First-principles data

Crystal	Symmetry	System	Method	Remark	Result	lab value
diamond cubic Si	Fd-3m	vacancy of Si next to interstitial Li, charge +1, spin 1, about Cs symmetry, nucleus: Si with 3 Si at 2.31 to 2.35 Å and 1 Li at 2.46 Å, with the most spin, mean of 2 alike	DD-PBE0 on HSE06 geometries	the isotropic part lacks core polarization	isotropic ²⁹Si hyperfine coupling a -33.3 MHz; axial ²⁹Si hyperfine coupling b (A∥ = a + 2b) -21.3 MHz	-
aqueous [MoO(OH)4]⁻	-	square pyramidal, doublet	ωB97M-V/SMD//B3LYP-D4 with 12 explicit outer waters	-	mean total intrinsic atomic orbital charge on the outer waters -0.34 e	-
t-Hf$_{0.5}$Zr$_{0.5}$O$_2$:B (P42/nmc) with 6.25% B on the cation sublattice and 1.56% charge-compensating V_O on the O sublattice	-	relaxed lattice parameters and positions (zero stress), one Hf$_{15}$Zr$_{15}$B$_2$O$_{63}$ SQS, no configurational averaging	HSE	not checked against measurements; the tetragonal cell is distorted, and is tetragonal only on average	mean optical permittivity 4.44	-
pristine C54 TiSi$_2$(001)	-	surface Ti atom (bonded to 7 Si, and to O of the adsorbate; 0.1 Å above the adsorbate-free surface's top heavy atom) beside intact adsorbed AlMe2(OiPr), adsorption density 0.64 nm⁻²	PBEsol ΔSCF on r2SCAN+rVV10 geometries	its lab check passed, but had no case like this; the thin slab distorts; the surface is metastable, as it has a lower form; its calibration, in a metal, may not carry over; a bond of the surface opens	core-level Ti 2p3/2 binding energy (from the Fermi level, calibrated to one measured line) 454.12 eV	-
wurtzite GaN	P6$_3$mc	Zn-for-Ga substitution	DD-RSH-CAM	this method missed its lab check	transition level above valence band (0/-1) 0.68 eV; transition level below conduction band (0/-1) 2.96 eV	GaN (P63mc): defect level above the valence band = 1.72 eV (for Zn, acceptor, one of four Zn-related levels); GaN (wurtzite, P63mc): defect level above the valence band = 340 meV (for Zn, acceptor)
second transition state in the aqueous cleavage of the Si-O bond of Si(CH3)3-OSi(OH)3 (a cluster model of a silylated oxide or low-k film) by F⁻	-	3 further explicit waters, etchant at 1 mol/L, associative path; at this point: Si-O breaks	ωB97M-V/SMD//B3LYP-D4	-	Si-O Wiberg bond order (bond to the leaving group) 0.23; intrinsic atomic orbital charge on the central Si 1.59 e; intrinsic atomic orbital charge on the leaving O -1.03 e	-
non-crystalline In$_2$O$_3$	-	O atom (bonded to 4 In; 2.78 Å from the defect) at an O vacancy (charge +2; the missing O was bonded to 4 In; nearest metals In at 2.2 Å, In at 2.5 Å, In at 2.9 Å, In at 3.0 Å and In at 3.6 Å)	r²SCAN	not checked against measurements; a learned potential made the glass; without the cell's charged background, about 0.2 eV higher per unit of positive charge; with the core hole its sign may differ	initial-state O 1s binding-energy shift (relative to its element's mean in the defect-free film) 0.79 eV; initial-state O 1s binding-energy shift (relative to the same atom without the defect) 0.28 eV	-
zinc-blende GaAs	F$\bar{4}$3m	Cr interstitial defect	DD-RSH-CAM	a lower state may be missing; spin-orbit coupling matters here, and is left out; less sure for a partly filled d or f shell; a charge may not be stable; this method missed its lab check	transition level above valence band (+2/+1) 0.10 eV; transition level below conduction band (+2/+1) 1.47 eV	-
interstitial H near the interface of amorphous Al2O3 on amorphous In3GaZn2O8	-	0.5 Å into the amorphous In3GaZn2O8 from interface 1, bonded to 1 O at charge +1, bonded to 1 Ga + 1 Zn at charge -1	TASK	one site in one model; one charge is only metastable; the same calculation in HSE06 missed its lab check	transition level above valence band of amorphous In3GaZn2O8 (+1/0) 5.02 eV; transition level above valence band of amorphous In3GaZn2O8 (+1/-1) 3.04 eV	-
Au	Fm-3m	free-standing 1.86 nm thick (100) film, 9 atomic layers	RPBE on rescaled r2SCAN geometries	this method missed its lab check on elements' work functions	work function 4.92 eV	-
hydroxylated α-Al$_2$O$_3$(0001) slab bearing 15.3 bridging OH per square nanometer of surface	-	band of the bend of CH bonded to two C and Hf (the 8th highest in wavenumber of 8 such; one mode per cell) at the reacting site after the step O-H* + Hf(MeCp)2Me(OMe) → O-Hf(MeCp)2(OMe)* + CH4, computational cell 1.4 nm² in area	GGA-PBEsol	such values missed their lab check in r2SCAN+rVV10; the product may have lower forms	harmonic wavenumber 759 cm-1	-
post-reaction complex of the ligand exchange HfCl$_4$ + Al(CH$_3$)$_3$ → Hf(CH$_3$)Cl$_3$ + Al(CH$_3$)$_2$Cl in the gas phase	-	2S+1 = 1	ωB97M-V//ωB97X-D3(BJ)	not checked against measurements	enthalpy at 298 K relative to the separated reactants -80.2 kJ/mol	-